{"formula": "Ru(0001)-p(2×2)-O (θ = 1/4, hcp sites)", "case": "O atom (in O2Ru; bonded to Ru, and to Ru of the surface) of reacted RuO4 (split into O2Ru (on Ru) and 2 × O (on Ru)), adsorbate coverage of 0.99 per nm²", "xc": "r2SCAN+rVV10", "remark": "other products may be lower", "bond length O-Ru [Å]": 1.77, "bond length O-Ru (to the surface) [Å]": 2.02, "height above the adsorbate-free surface's top heavy atom [Å]": 0.8}